DFT results

gas-phase dissociative electron attachment e⁻ + ZrCpMe → ZrCp + CH3⁻ by r²SCAN-D4//ωB97X-D3(BJ) (remark: not checked against measurements; a ground state's spin is unsure) -> Eth (thermochemical, 0 K) 2.96 eV
dissociation of an isolated CH2OH molecule into HOCH and H⁻ upon capture of a free electron, parent molecule: hydroxymethyl radical by CCSD(T)//ωB97X-D3(BJ) (remark: not checked against measurements) -> Eth (thermochemical, 0 K) 2.74 eV
gas-phase dissociative electron attachment e⁻ + PMe2(OSiMe3) → PMe(OSiMe3) + CH3⁻ by PBE0-D3(BJ)//ωB97X-D3(BJ) (remark: not checked against measurements) -> Eth (thermochemical, 0 K) 3.05 eV
gas-phase dissociative electron attachment e⁻ + ZrCl2(NEtMe) → ZrCl2 + NEtMe⁻ by PBE0-D3(BJ)//ωB97X-D3(BJ) (remark: not checked against measurements) -> Eth (thermochemical, 0 K) 3.51 eV
gas-phase ion-pair formation e⁻ + AsCl2(NHMe) → AsCl(NHMe)⁺ + Cl⁻ + e⁻ by B2GP-PLYP-D3(BJ)//ωB97X-D3(BJ) (remark: not checked against measurements) -> Eth (thermochemical, 0 K) 6.77 eV
gas-phase dissociative electron attachment e⁻ + SnH(vinyl) → Sn(vinyl)⁻ + H by CCSD(T)//ωB97X-D3(BJ) (remark: not checked against measurements) -> Eth (thermochemical, 0 K) 1.53 eV
the gas-phase dissociative electron attachment e⁻ + HfFCl → HfCl⁻ + F by ωB97M-V//ωB97X-D3(BJ) (remark: not checked against measurements) -> Eth (thermochemical, 0 K) 6.48 eV
gas-phase ion-pair formation e⁻ + Co(CO)2(NO)(NCMe) → Co(CO)(NO)(NCMe)⁻ + CO⁺ + e⁻, NCMe: acetonitrile by PBE0-D3(BJ)//ωB97X-D3(BJ) (remark: not checked against measurements) -> Eth (thermochemical, 0 K) 14.73 eV
the gas-phase dissociative ionization e⁻ + [GaH3]2 → GaH3⁺ (as loosely held pieces) + GaH3 + 2 e⁻ by r²SCAN-D4//ωB97X-D3(BJ) (remark: not checked against measurements) -> Eth (thermochemical, 0 K) 11.34 eV
the gas-phase dissociative electron attachment e⁻ + BMe2(CH2tBu) → BMe(CH2tBu)⁻ + CH3 by PBE0-D3(BJ)//ωB97X-D3(BJ) (remark: not checked against measurements) -> Eth (thermochemical, 0 K) 4.12 eV
gas-phase EI fragmentation pathway SiF3O + e⁻ → SiF3 + O⁺ + 2e⁻ by PBE0-D3(BJ)//ωB97X-D3(BJ) (remark: not checked against measurements) -> Eth (thermochemical, 0 K) 18.63 eV
S-loss channel forming GeS⁻ in DEA to gaseous GeS2 by r²SCAN-D4//ωB97X-D3(BJ) (remark: not checked against measurements) -> Eth (thermochemical, 0 K) 2.14 eV
gas-phase EI fragmentation pathway CHClBrI + e⁻ → CHClBr + I⁺ + 2e⁻ by r²SCAN-D4//ωB97X-D3(BJ) -> Eth (thermochemical, 0 K) 12.10 eV
the gas-phase dissociative ionization e⁻ + GaClBr2 → GaBr2⁺ + Cl + 2 e⁻ by r²SCAN-D4//ωB97X-D3(BJ) (remark: not checked against measurements) -> Eth (thermochemical, 0 K) 11.94 eV
polar dissociation of an isolated SnH2(OH)2 molecule to SnH(OH)2⁺ and H⁻ by electron impact by ωB97M-V//ωB97X-D3(BJ) (remark: not checked against measurements) -> Eth (thermochemical, 0 K) 9.96 eV
electron-impact cracking of V(SH)2 gas to V(SH)⁺ + SH + 2e⁻ by PBE0-D3(BJ)//ωB97X-D3(BJ) (remark: not checked against measurements) -> Eth (thermochemical, 0 K) 10.41 eV